First-principles data

At the HSE06 level, P_Se (5-fold site) in CuLuSrSe3 (#63) (substituted fraction x = 1/18) (remark: doubtful: the run may have ended in a false, metastable or unconverged electronic or spin state) shows a substitution energy E_sub of 2.72 eV. At the r2SCAN level, neutral V_Li in Bi2LaLi2Na (#12) (supercell size: 24 atoms) shows an average outward movement of the atoms coordinating the defect site of -0.100 Å and a max. displacement of host atoms of 0.303 Å. At the r²SCAN+D3(BJ) level, neutral Nb_Hf (site 5 of 5) in NbHf5TiC7 (#8) (42-atom cell, chemical potentials of the pure elements) (remark: doubtful: it includes the strain energy of another functional's geometry) shows a ΔE_f of 0.63 eV. At the GW (G₀W₀@r²SCAN) level, HgZn5Se6 (#1) shows a computed band gap of 1.34 eV. At the PBEsol level, Cr2ScTe4 (#12) shows a B_0 of 48 GPa. At the HSE06 level, Al3Zn9Mo2 (#164) shows a DOS within ~0.4 eV of E_F of 0.230 states/eV per atom. At the MACE-MPA-0 (machine-learned potential) level, GdTe2 (P4/nmm) shows a formation energy per atom of -1.26 eV per atom. At the r2SCAN level, AuPd5Sr8 (#82) shows a DOS within ~0.4 eV of E_F of 0.434 states/eV per atom.